Simulation summary

vdW-DF2 run on TiCl4/TiC(100) adsorption system with a bare substrate, molecular adsorption, coverage 0.82 nm⁻² finished: shortest Ti_ads–C_surf bond distance = 1.96 angstrom
rev-vdW-DF2 run on TiCl4 adsorbed on bare TaC(100), coverage 0.78 per nm², intact finished: shortest Ti_ads–C_surf bond distance = 1.99 angstrom